Computed values

| Crystal | Symmetry | System | Functional | Remark | Result |
|---|---|---|---|---|---|
| 4H-carborundum | - | magnesium–magnesium complex (MgSi–MgSi) | r2SCAN | Mg_Si–Mg_Si can rearrange into a lower defect | (+/0) defect level above the top of the valence band 0.01 eV; (0/-) defect level above the top of the valence band 0.40 eV; (-/2-) defect level above the top of the valence band 0.73 eV; (2-/3-) defect level above the top of the valence band 1.21 eV |
| L12 Cu3Au | Pm-3m | dilute Sn solute | r2SCAN | it replaces Au; with a chemical potential of -0.17 eV for the replaced atom | enthalpy of dissolution of the solute from its elemental form 0.47 eV |
| Ba5Cd2O2Sb4 | #12 | (010)-oriented surface, Ba5Cd2O2Sb4-terminated, with Ba5Cd2O2Sb4 beneath, from the bulk band edges | r²SCAN+rVV10 | - | electron affinity χ 3.0 eV |
| InGaZnO4 (indium gallium zinc oxide) | #10 | aluminum–fluorine complex (Al_Zn–F_i), an ordered alloy | PBE0 | the host may rearrange around Al_Zn–F_i(+1) | (+/0) defect level above the top of the valence band 0.87 eV |
| Ge5La | #71 | (001)-oriented surface, terminated by 2 Ge, with LaGe beneath | r2SCAN | - | displacement of surface germanium atoms away from the middle of the slab -0.04 Å |
| IrSiTa | #62 | (001)-oriented surface, Ta-terminated, with Si beneath | r2SCAN | - | displacement of surface tantalum atoms away from the middle of the slab -0.18 Å |
| Ba3F3N | #11 | (001)-oriented surface, Ba-terminated, with F beneath, from the bulk band edges | r2SCAN | - | ionization potential 2.5 eV |
| Hf2N3Ti2 | #12 | (100)-oriented surface, terminated by half a plane of N, with Hf beneath | r2SCAN | - | surface energy per unit area 2.8 J/m^2 |